Calculated properties

Formula, Symmetry, Case, Functional, Lowest optical phonon at the zone centre (negative if imaginary) [cm⁻¹]
CsHO, Cmc2_1, +1.5% (001) biaxial strain, HSE, 41.77